First-principles data

Within r2SCAN, a Tl dopant on an In site in InBiTe₂ (R3m) (1 in 7) is found to have a substitution energy E_sub of -0.34 eV.